Simulation summary

Task: estimate the RPBE result for Ag substituting for Cu at the Σ5 (310)[001] symmetric tilt grain boundary in θ-CuAl2 (1.1 solutes per nm² of boundary) (remark: not checked against measurements; may include another fault beside the boundary).
Answer: segregation energy from the same sort of site in bulk CuAl2 (negative if bound) at the most stable site -0.07 eV